[DFT (PBEsol)] LiAlSn2O6 (space group Pmm2) (remark: doubtful: it includes the strain energy of another functional's geometry): energy of formation = -1.79 eV/atom
[MACE-MPA-0 (machine-learned potential)] ordered In₀.₈Al₀.₂P₀.₈As₀.₂ (space group #44): energy of formation = -0.29 eV/atom
[DFT (PBE)] CdHfO3 (space group R32): energy of formation = -2.50 eV/atom
[PBE+U] CoF₅Pb (space group #14): energy of formation = -2.43 eV/atom